Computed values

compound	space group	observed	method	result
hexagonal CuSe2 (copper diselenide)	P63/mmc	CuSe2 (phase not stated): band gap = 0 eV (a metal, no gap)	r2SCAN	calculated band gap 0.0 eV
matlockite-type strontium fluoroiodide	-	-	r2SCAN+rVV10	mean atoms-in-molecules (AIM) charge on Sr 1.64 e; mean atoms-in-molecules (AIM) charge on I -0.77 e; mean atoms-in-molecules (AIM) charge on F -0.87 e
rhombohedral GaNb3(PO4)6	R3	-	r2SCAN shifted to the HSE06 gap	threshold energy for direct absorption of 1 per micrometer 4.63 eV; calculated absorption onset energy minus bandgap 0.04 eV; threshold energy for direct absorption of 10 per micrometer 4.73 eV; α_dir(589 nm) 0.00 per μm; theoretical maximum power conversion efficiency of a 0.5 μm thick solar cell from direct absorption 0.0 %
monoclinic Hf3Ni4As4	Pm	-	r2SCAN	5d-projected electron count per Hf site in the occupied bands 3.2; Hf 5d-band center vs. E_F (occupied states) -3.38 eV; 3d-projected electron count per Ni site in the occupied bands 8.9; Ni 3d-band center vs. E_F (occupied states) -2.34 eV; 4s-projected electron count per As site in the occupied bands 1.5; As 4s-band center vs. E_F (occupied states) -12.41 eV
orthorhombic AgAl5	Pmmm	-	r2SCAN	mean atoms-in-molecules (AIM) charge on Ag -0.90 e; mean atoms-in-molecules (AIM) charge on Al 0.18 e
MgGa4Al	C2/m	-	r2SCAN	ħω_p (intraband, unscreened) 9.40 eV; lowest of the three principal unscreened plasma energies 8.31 eV; energy of the lowest plasmon mode 13.77 eV; plasmonic quality factor −ε_1/ε_2 at 633 nm 1.2; percentage of solar radiation absorbed by an opaque slab 13 %; luminous transmittance of a 10 nm thick film 10 %
monoclinic YZrTaN3	P21/m	-	r2SCAN	2p-projected electron count per N site in the occupied bands 4.1; N 2p-band center vs. E_F (occupied states) -4.52 eV
ZnSnTeO6	P-31c	-	r2SCAN	electron effective mass 0.24 m_e